formula; symmetry; theory; remark; enthalpy of formation [eV/atom]
trigonal Ca2Au2AsSb; P3m1; DFT-r2SCAN; doubtful: it includes the strain energy of another functional's geometry; -0.92
Cr2P; Fm-3m; DFT-PBEsol; -; -0.09